Calculated properties

1. intermetallic SrZrAg<sub>2</sub>Ga<sub>2</sub> (Imm2, #44): MACE-MPA-0 (machine-learned potential) bulk modulus 64 GPa
2. Ni<sub>3</sub>PtGeSi<sub>3</sub> (Pm, #6): PET-OMat-S (machine-learned potential) bulk modulus 157 GPa
3. scandium indium gallium oxide ScIn<sub>2</sub>GaO<sub>6</sub> (R3, #146): SevenNet-l3i5 (machine-learned potential) bulk modulus 167 GPa
4. Cs6Cl5Br (Cmmm): DFT-PBEsol bulk modulus 18 GPa
5. Sn<sub>2</sub>SiGeO<sub>8</sub> (C2, #5): SevenNet-0 (machine-learned potential) bulk modulus 10 GPa
6. intermetallic ZrVNi<sub>4</sub> (C2/m, #12): PET-OMat-S (machine-learned potential) bulk modulus 163 GPa